DFT results

Compound & Case & Method & Remark & Result \\
\hline
hydrogen-passivated Si(100)-2×1 surface with one hydrogen atom on each dimer atom & etch step (*Si)2(*SiH)SiH + HCl(g) → (*Si)2SiHCl + *SiH2 (HCl breaking the Si-Si dimer bond; doped with As; As in place of a subsurface Si, two bonds from the site), lateral cell size: 1.18 nm² & HSE06-D3(BJ)//r²SCAN+rVV10 & r2SCAN+rVV10 missed its lab check on barriers; a state is metallic, and so sensitive to the k-mesh; for very heavy doping, and the dopant's effect is uncertain by about 0.1 eV; its electronic state is in doubt & activation energy E$_a$ with respect to the adsorbed reactant state 1.30 eV; ΔE‡ measured from the separated reactants 1.12 eV; reverse barrier 1.92 eV; overall reaction barrier, taken as the greatest climb from any state to one after it 1.30 eV \\
Si$_3$N$_4$ with an amorphous structure & reaction Si-N + H2S → Si-SH + H-N of one molecule with one Si-N bond, bond with the minimum transition-state energy among those sampled & r²SCAN on r²SCAN+rVV10 geometries & barely checked against measurements; a learned potential made the glass; probably about 0.2 eV too low, to judge by coupled cluster on molecules; the molecule may have easier ways to react; the molecule is no longer intact at the start & reaction barrier measured from the molecule's most stable state beside the bond 0.41 eV \\
amorphous SiO$_2$ surface with an OH density of 4.1 nm⁻² & etch step (*O)3SiF + H(g) → (*O)2SiF• + *OH (H• breaking the Si-O back bond, from the O side), initial first coordination shell of one Si: F at 1.58 Å and O at 1.60, 1.61, 1.63 Å, in-plane cell area 1.45 nm² & rev-vdW-DF2//r²SCAN+rVV10 & r2SCAN+rVV10 missed its lab check on barriers; one patch of a glass that a learned potential made; one site of one small amorphous model; semilocal DFT tends to lower or remove radicals' barriers; the reference surface relaxed to a lower form; the surface is metastable, as it has a lower form & energy barrier from the adsorbed state 1.15 eV; energy of the TS referenced to the separated reactants 1.06 eV; reverse barrier 1.56 eV; overall activation barrier (maximum energy increase from any state to a subsequent one) 1.15 eV \\
Ge(100)-(2×1), with one OH and one H on each dimer, and every OH on the same side of the row & etch step (*Ge)2(*GeH)Ge(OH) + HF(g) + H2O(g) → (*Ge)2(*GeH)GeF + H2O(g) + H2O(g) (HF replacing OH, with H2O as the proton's relay), at a site where one Ge atom starts bonded to O at 1.80, Ge at 2.44, Ge at 2.45, Ge at 2.51 Å, 1.28 nm² cell & ωB97M-V//r²SCAN+rVV10 with a CCSD(T) cluster correction & r2SCAN+rVV10 missed its lab check on barriers & energy barrier from the adsorbed state 0.75 eV; energy of the TS referenced to the separated reactants -0.52 eV; reverse barrier from the adsorbed products 0.53 eV; max_(i<j) (E$_j$ − E$_i$) along the reaction path, including desorption 1.08 eV \\
phosphosilicate glass (PSG) with P:Si = 1:8 (Si$_{32}$P$_4$O$_{74}$ model) & reaction P-O + NH3 → P-NH2 + H-O of one molecule with one P-O bond, for one 1.56 Å bond taken as typical, with O (linking 1 P and 1 Si at 143°) displaced from the attacked P (4-fold coordinated by O) & rev-vdW-DF2 on r²SCAN+rVV10 geometries & barely checked against measurements; the glass is a bond-switching model; other bonds change too; probably about 0.2 eV too low, to judge by coupled cluster on molecules; the highest of 2 saddles; the H passes by way of another atom; includes the molecule's move from another atom, where it may react more easily; a higher saddle may lie on the way & reaction barrier measured from the molecule's most stable state beside the bond 1.98 eV \\
bare W(110) surface & reaction triazole → C2H2N3* + H* (by N-H scission; triazole = 1,2,4-triazole), 1.13 nm² periodic slab model & RPBE//r²SCAN+rVV10 & r2SCAN+rVV10 missed its lab check on barriers & reaction barrier from the adsorbed state 1.15 eV; transition-state energy referenced to the reactants at infinite separation 0.32 eV \\
amorphous TiO2 surface with 4.1 OH groups per nm² after chemisorption of Mo(CO)6 as Mo(CO)5* with elimination of CO & reaction Mo(CO)5* + H2 → Mo(CO)4(H2)* + CO, simulation cell cross-section 1.46 nm² & r²SCAN+rVV10 & not checked against measurements; one patch of a glass that a learned potential made; the ligand could probably leave far faster unaided & reaction barrier from the adsorbed state 1.18 eV; transition-state energy referenced to the reactants at infinite separation 1.10 eV \\
hydroxylated monoclinic ZrO2(-111), with 4.5 bridging OH per nm² & reaction C4H12NOSi* + H2 → C4H13NOSi + H* at a full inhibitor layer of bis(dimethylamino)dimethylsilane (bound by SiMe2(NMe2)2 + H* → SiC4H12N* + C2H7N; 2.3 per nm²), 1.33 nm² cell & optB88-vdW//r²SCAN+rVV10 & r2SCAN+rVV10 missed its lab check on layers' densities and losses; a higher saddle may lie on the way & reaction barrier from the adsorbed state 1.79 eV; transition-state energy referenced to the reactants at infinite separation 1.67 eV \\
amorphous Al$_2$O$_3$ surface with an OH density of 7.2 nm⁻² & reaction O-H* + SiMe(NMe2)3 → O-SiMe(NMe2)2* + HNMe2 (SiMe(NMe2)3 = tris(dimethylamino)(methyl)silane), 1.11 nm² periodic slab model & ωB97M-V//r²SCAN+rVV10 & r2SCAN+rVV10 missed its lab check on barriers; a higher saddle may lie on the way; one patch of a glass that a learned potential made; the slab has a lower form & reaction barrier from the adsorbed state 0.94 eV; transition-state energy referenced to the reactants at infinite separation -0.37 eV \\
bare Mo(110) & reaction H2 → H* + H*, 1.12 nm² cell & RPBE//r²SCAN+rVV10 & r2SCAN+rVV10 missed its lab check on barriers & reaction barrier from the adsorbed state 0.07 eV; transition-state energy referenced to the reactants at infinite separation -0.14 eV \\
AlN(0001) slab in which three of every four top aluminum atoms carry NH$_2$ and the fourth carries NH$_3$ & reaction N-H* + Ru(EtCp)(dmpd) → N-Ru(EtCp)* + Hdmpd (Ru(EtCp)(dmpd) = (2,4-dimethylpentadienyl)(ethylcyclopentadienyl)ruthenium), 1.00 nm² periodic slab model & r²SCAN+rVV10 & this method missed its lab check on barriers; a higher saddle may lie on the way; crowded by its periodic images; the polar slab has an unscreened field & reaction barrier from the adsorbed state 2.74 eV; transition-state energy referenced to the reactants at infinite separation 1.94 eV \\
O-terminated TiN(111) with 1 ML O on the sites of the next N layer and H on 1/3 of the O atoms & reaction OH* + H2 → H* + H2O, 0.93 nm² periodic slab model & RPBE//r²SCAN+rVV10 & r2SCAN+rVV10 missed its lab check on barriers & reaction barrier from the adsorbed state 2.72 eV; transition-state energy referenced to the reactants at infinite separation 2.72 eV \\
Cu$_2$O(100) with 5.6×10¹⁴ cm⁻² bridging OH (copper native oxide model) & reaction AlMe3 → C3H8Al* + H* (by C-H scission; AlMe3 = trimethylaluminium), 1.43 nm² periodic slab model & optB88-vdW//r²SCAN+rVV10 & r2SCAN+rVV10 missed its lab check on barriers; a lower path may exist & reaction barrier from the adsorbed state 1.47 eV; transition-state energy referenced to the reactants at infinite separation 0.17 eV \\
bare Cu(111) surface & reaction Si(nPr)Cl3 → SiC3H7Cl2* + Cl* (Si(nPr)Cl3 = trichloro(propyl)silane), 0.88 nm² periodic slab model & rev-vdW-DF2//r²SCAN+rVV10 & r2SCAN+rVV10 missed its lab check on barriers & reaction barrier from the adsorbed state 1.00 eV; transition-state energy referenced to the reactants at infinite separation 0.44 eV \\
bare Ir(111) & reaction aniline → C6H6N* + H* (by C-H scission), 1.02 nm² cell & optB88-vdW//r²SCAN+rVV10 & r2SCAN+rVV10 missed its lab check on barriers & reaction barrier from the adsorbed state 1.33 eV; transition-state energy referenced to the reactants at infinite separation -0.80 eV \\
clean (110)-oriented GaP surface & reaction N (adatom) + P (top layer) → N (top layer) + P (adatom) (an adatom's exchange into the top layer), 1.25 nm² simulation cell & HSE06-D3(BJ)//r²SCAN+rVV10 & not checked against measurements & activation energy referenced to an intermediate 1.45 eV; ΔE‡_rev (referenced to an intermediate) 1.05 eV \\
otherwise clean Ge(001) 2×1 surface with one substitutional C atom dimerised with the first atom & reaction Cl* + H* → HCl(g) (recombinative desorption) at neighbouring atoms of two dimers in one row (Ge-Cl and Ge-H), 2.56 nm² simulation cell & rev-vdW-DF2//r²SCAN+rVV10 & r2SCAN+rVV10 missed its lab check on barriers; its electronic state is in doubt & forward activation energy 1.39 eV \\
2×1-reconstructed Ge(001), otherwise H-terminated & reaction Cl* + H* → HCl(g) (recombinative desorption) at the two atoms of one dimer (Ge-Cl and Si-H), 2.56 nm² simulation cell & rev-vdW-DF2//r²SCAN+rVV10 & r2SCAN+rVV10 missed its lab check on barriers; the saddle may be that of another motion & forward activation energy 2.01 eV; reverse barrier from the adsorbed products 0.02 eV; ΔE‡_overall, largest rise from any state to a subsequent one, desorption step included 2.09 eV \\
amorphous Ta$_2$O$_5$ surface with an OH density of 4.7 nm⁻² & reaction C2H5O* → C2H4 + O* + H* at a full inhibitor layer of ethanol (bound by EtOH + OH* → C2H5O* + H2O; 4.7 per nm²), 1.27 nm² periodic slab model & rev-vdW-DF2//r²SCAN+rVV10 & r2SCAN+rVV10 missed its lab check on layers' densities and losses; one patch of a glass that a learned potential made; the slab has a lower form & barrier height 1.97 eV; energy of reaction to the adsorbed products 1.42 eV; ΔE$_{rxn}$ to the separated products 1.71 eV; gaseous product desorption energy 0.29 eV \\
amorphous MgAl2O4 & reaction Al-O + H2O → Al-OH + H-O of one molecule with one Al-O bond, at one 1.78 Å bond picked as typical, with the attacked Al bonded to 4 O, and the leaving O to 3 Al at angles of 112° and 117° to the bond & rev-vdW-DF2 on r²SCAN+rVV10 geometries & barely checked against measurements; a learned potential made the glass; other bonds change too; probably about 0.2 eV too low, to judge by coupled cluster on molecules; the search is unsure in glasses with a metal; includes the molecule's move from another atom, where it may react more easily; the attacked bond doesn't fully break; a higher saddle may lie on the way & reaction barrier measured from the molecule's most stable state beside the bond 1.21 eV \\
BSG (Si$_{30}$B$_8$O$_{72}$, B:Si = 4:15) & reaction B-O + NH3 → B-NH2 + H-O of one molecule with one B-O bond, bond with the minimum transition-state energy among those sampled & rev-vdW-DF2 on r²SCAN+rVV10 geometries & barely checked against measurements; the glass is a bond-switching model; probably about 0.2 eV too low, to judge by coupled cluster on molecules & reaction barrier measured from the molecule's most stable state beside the bond 1.32 eV \\